DFT results

CuSnAsTe (R3m) by HSE06 hybrid DFT → density of states within about 0.2 eV of the Fermi level 0.092 states/eV per atom
MgCuPtAl (F-43m) by DFT (PBEsol) → density of states within about 0.2 eV of the Fermi level 0.290 states/eV per atom, mean Fermi velocity 10.70 10⁵ m/s, shear modulus (Hill average) 44.94 GPa, Young's modulus (Hill average) 121.4 GPa, elastic constant C11 158.3 GPa, elastic constant C12 124.2 GPa
Au2Cu3 (R-3m) by LAK → density of states within about 0.2 eV of the Fermi level 0.272 states/eV per atom
Zr4C5 (I4/m) by DFT-LDA → density of states within about 0.2 eV of the Fermi level 0.445 states/eV per atom
LiZn2GaAl (I-4m2) by HSE06 hybrid DFT → density of states within about 0.2 eV of the Fermi level 0.336 states/eV per atom
Pd3In (Pm-3m) by mBEEF → density of states within about 0.2 eV of the Fermi level 0.782 states/eV per atom, mean Fermi velocity 3.693 10⁵ m/s
Ti5Pb (Cmmm) by r2SCAN+SOC → density of states within about 0.2 eV of the Fermi level 1.136 states/eV per atom
TaSb2 (P4/nmm), with the lattice vectors of HfSb2 by vdW-DF-cx → density of states within about 0.2 eV of the Fermi level 0.572 states/eV per atom
ZrV3C4 (Pmm2), with the lattice vectors of TiV3C4 by r2SCAN+rVV10 → density of states within about 0.2 eV of the Fermi level 0.448 states/eV per atom
Hf2TaNbGe2 (Immm), +4.5% shear strain between [001] and [010] by HSE06 hybrid DFT → density of states within about 0.2 eV of the Fermi level 0.334 states/eV per atom, energy relative to the unstrained cell 10.12 meV/atom, shear stress 3.953 GPa
ZrPt2S2Te4 (P3m1), (0001) in-plane biaxial strain of +2.25% by HISS → density of states within about 0.2 eV of the Fermi level 0.267 states/eV per atom
PtSSe (P-3m1) by HSE06+D3(BJ) (remark: doubtful: it relaxed to a cell whose proportions differ from the given one's by over 8%) → density of states within about 0.2 eV of the Fermi level 0.062 states/eV per atom